bare Mo(110) surface, surface Mo atom (bonded to 10 Mo, and to O of the adsorbate; 0.1 Å above the adsorbate-free surface's top heavy atom; one of 2 alike) beside intact adsorbed HCHO, coverage 0.89 per nm²
functional: RPBE ΔSCF on r²SCAN+rVV10 geometries
Mo 3d5/2 BE (vs. E_F, one-point calibration to experiment): 227.84 eV
E_B(Mo 3d5/2) − E_B(substrate Mo 3d5/2): -0.06 eV